First-principles data

Q: What does r²SCAN give for cubic CaRuO3 in Pm-3m?
A: The net magnetic moment is 0.4 μB per atom.